DFT results

rhombohedral MnCo4Te6 (R-3), ε_biax = -1% in the (0001) plane
functional: PBEsol
remark: not the ground state
total magnetic moment per atom: 0.30 μ_B/atom

tetragonal MgZn4STe4 (I-4m2), [110] axis strained uniaxially by +1.5%
functional: SevenNet-0 (machine-learned potential)
V/N: 28.5 Å³ per atom